DFT results

Compound; Symmetry; System; Functional; Remark; Result
Zr2AgCd intermetallic; P4/mmm; -; r²SCAN; -; average volume per atom 21 Å3/atom
Ti4RuCu intermetallic; P4/mmm; in the Ti4RuAg lattice; HSE03; -; theoretical bandgap 0.0 eV
AgZrRuRh; F-43m; -; HSE06; -; theoretical bandgap 0.0 eV
CaB2GeO6; R-3; -; PBEsol; -; "Voigt–Reuss–Hill shear modulus 70.82 GPa; E_VRH 181.2 GPa; C11 321.1 GPa; C12 95.23 GPa; C13 79.25 GPa"
B3N2P; I-4m2; uniaxial ε_[100] = +4.5%, ε⊥ = 0; PBEsol; without LO-TO splitting; highest phonon wavenumber at q = 0 (without LO–TO splitting) 995 cm-1
PdCuIn2 intermetallic; Fm-3m; -; MACE-MPA-0 (machine-learned potential); -; bulk elastic modulus 93 GPa
carbon disulfide; Cmce; -; rev-vdW-DF2; -; theoretical minimum direct band gap 2.816 eV
ZnMnSn intermetallic; P4/nmm; -; r²SCAN; not the ground state; formation energy from the elements 0.0 eV per atom
Cd2HfO4 (cadmium hafnium oxide); C2/m; ε_biax = +2.25% in the (001) plane, all other strains zero; r²SCAN; without LO-TO splitting; highest phonon wavenumber at q = 0 (without LO–TO splitting) 662 cm-1
PtAu2Zn intermetallic; Cmm2; -; HSE06; -; theoretical bandgap 0.0 eV
In3AlSb2As2; R3m; -; r²SCAN; -; formation energy from the elements -0.3 eV per atom
YBS3; C2/m; +0.75% biaxial strain parallel to (001); r²SCAN; -; "total energy per atom referenced to zero strain 0.887 meV atom⁻¹; average in-plane normal stress (+ tensile, − compressive) 1.034 GPa"